First-principles data

We ran HSE06 with independent particles, at long wavelengths on monoclinic Li3ScAt6 [C2/m] (wavelength: 193) and found that its long-wavelength refractive index (HSE06-IPA) is 2.26 and its long-wavelength birefringence in the independent-particle approximation with HSE06 bands is 0.031.